First-principles data

Compound & Space group & Case & experimental value & Theory & Remark & Result \\
\hline
Ag2Cu2TiTe4 & I-42m & - & - & mBEEF & - & calculated minimum direct band gap 1.235 eV \\
HfPdCuIn & F-43m & +3% biaxial strain in the (110) plane & - & r²SCAN & - & crystal density 11.07 g cm⁻³; mean nearest-neighbour distance 2.759 Å; minimum first-shell coordination distance d_min of In 2.742 Å; maximum first-shell bond length around indium 2.911 Å; lattice strain perpendicular to the (110) planes -2.732 % \\
CrNbWN3 & P3m1 & - & - & TM & not the ground state; doubtful & formation energy per atom -0.6 eV/atom \\
Hf2NbAg & #123 & - & - & PET-MAD-S 1.6 (machine-learned potential) & - & lowest zone-center optical phonon frequency (negative if imaginary) 91.41 cm-1 \\
NbRhAu & #107 & - & - & revTPSS & - & electronic DOS in a window of about ±0.2 eV centered on the Fermi energy 0.657 states/eV per atom; mean Fermi velocity ⟨v_F⟩ 3.360 10⁵ m/s \\
Sr3S2Te & #164 & - & - & PET-OMAD-S+D3(BJ) (machine-learned potential) & - & lowest zone-center optical phonon frequency (negative if imaginary) 83.22 cm-1 \\
In4GaAs5 & #44 & - & - & PET-OMat-S (machine-learned potential) & - & formation energy per atom -0.2 eV/atom \\
Pb2Te3 & #166 & - & - & LDA & - & lowest zone-center optical phonon frequency (negative if imaginary) 49.79 cm-1 \\
YZr2N3 & #139 & - & - & r2SCAN-L & - & mean atomic volume 13 Å³/atom \\
CaZn3SeTe3 & #160 & - & - & PBEsol & - & mean atomic volume 30 Å³/atom \\
Rb2Ag2SeTe & #187 & - & - & PET-OMAD-S (machine-learned potential) & - & compression modulus 28 GPa \\
RbAlGeBr6 & #149 & - & - & LAK & - & effective mass of electrons 0.67 m_e \\
TaMnIrAl & #216 & -0.75% axial strain in the [111] direction & - & r²SCAN & without LO-TO splitting & highest optical phonon frequency at Γ 327 cm-1 \\
BaSrZnAs2 & Cmc21 & - & - & HSE06 & without LO-TO splitting & highest optical phonon frequency at Γ 188 cm-1 \\
EuMn2Sb2 & P-3m1 & - & - & HSE06 & not the ground state & calculated E_gap 0.0 eV \\
Ca2Ni3Sn & R-3m & - & - & optB88-vdW & - & electronic DOS in a window of about ±0.2 eV centered on the Fermi energy 0.589 states/eV per atom \\
strontium hexafluorotitanate (SrTiF6) & #166 & -2.25% equibiaxial strain in (0001) & - & SOGGA & - & mean atomic volume 12 Å³/atom \\
LiZrRhPb & #216 & - & - & r²SCAN & - & formation energy per atom -0.6 eV/atom \\
ScRuZn2 & I4/mmm & - & - & OFR2 & - & electronic DOS in a window of about ±0.2 eV centered on the Fermi energy 0.365 states/eV per atom; mean Fermi velocity ⟨v_F⟩ 6.054 10⁵ m/s \\
Ga2SeTe2 & #44 & +1% equibiaxial strain in (001) & - & r²SCAN & - & lowest zone-center optical phonon frequency (negative if imaginary) 50.80 cm-1; ε_∞ (isotropic average) 8.169; orientationally averaged refractive index in the long-wavelength limit 2.858 \\
SrIn2 & #141 & - & - & HSE06 & - & formation energy per atom -0.4 eV/atom \\
RbLi2YCl6 & #148 & - & - & r²SCAN & - & calculated E_gap 5.8 eV \\
RhCuAl4 & #166 & - & - & rMS-RPBEl & - & electronic DOS in a window of about ±0.2 eV centered on the Fermi energy 0.355 states/eV per atom \\
MgGaInSe2Te2 & C2 & - & - & PET-MAD-S 1.6 (machine-learned potential) & - & Hill shear modulus 16.97 GPa; Young's modulus E in the Hill approximation 42.99 GPa; Hill-averaged Poisson ratio 0.267; aggregate compressional wave velocity V_P 3.322 km/s; transverse acoustic velocity v_T in polycrystalline form 1.873 km/s; θ_D from elastic constants 198.5 K \\
CoSc2 & #140 & - & - & HSE06 & - & electronic DOS in a window of about ±0.2 eV centered on the Fermi energy 0.825 states/eV per atom \\
Cs3Tl2InO6 & #12 & - & - & r²SCAN & - & ε_∞ (isotropic average) 4.819; orientationally averaged refractive index in the long-wavelength limit 2.195 \\
PbSnZn2Te4 & I-4 & - & - & HSE12+SOC & - & calculated minimum direct band gap 1.559 eV; harmonic average of the effective mass of holes over crystal directions 0.536 m_e \\
TiMo3S5Te3 & #156 & - & - & r2SCAN+D3(BJ) & - & length of lattice vector a 3.331 Å; length of lattice vector c 25.84 Å; crystal density 5.877 g cm⁻³; mean nearest-neighbour distance 2.493 Å \\
tetragonal zircon BiVO4 & I41/amd & - & BiVO4 (phase not stated): refractive index 2.45 (single crystal, at 670 nm, mean refractive index) & r²SCAN & - & lowest zone-center optical phonon frequency (negative if imaginary) 64.87 cm-1; ε_∞ (isotropic average) 5.333; orientationally averaged refractive index in the long-wavelength limit 2.309; Δn (n_e − n_o) 0.320 \\
AgPS & Pnma & - & - & PET-OMAD-S (machine-learned potential) & without LO-TO splitting & highest optical phonon frequency at Γ 507 cm-1 \\
Co4CdInGe4 & #12 & - & - & PET-OMat-S (machine-learned potential) & - & compression modulus 115 GPa \\
PbSnTe2 & #160 & -1.2% axial strain in the [1-100] direction & - & HSE06 & - & length of lattice vector a 4.411 Å; length of lattice vector c 24.61 Å; crystal density 6.924 g cm⁻³; mean nearest-neighbour distance 3.047 Å; minimum first-shell coordination distance d_min of Te 3.013 Å; maximum first-shell bond length around tellurium 3.392 Å \\